{"compound": "trigonal SrIn2Sn2", "space_group": "No. 164", "method": "DFT (r2SCAN)", "remark": "metallic, and in good metals electrons carry most of the heat", "ratio of bulk to shear moduli (K/G)": 5.21, "P-wave velocity V_P [km s⁻¹]": 2.87, "speed of sound (transverse waves) [km s⁻¹]": 1.12, "Debye-averaged speed of sound [km s⁻¹]": 1.27, "θ_Debye [K]": 120, "κ_ph,min [W/(m·K)]": 0.28}
{"compound": "orthorhombic Sc6Cu5Ag", "space_group": "No. 65", "method": "DFT (r2SCAN)", "remark": "metallic, and in good metals electrons carry most of the heat", "ratio of bulk to shear moduli (K/G)": 2.33, "P-wave velocity V_P [km s⁻¹]": 5.19, "speed of sound (transverse waves) [km s⁻¹]": 2.71, "Debye-averaged speed of sound [km s⁻¹]": 3.03, "θ_Debye [K]": 348, "κ_ph,min [W/(m·K)]": 0.88}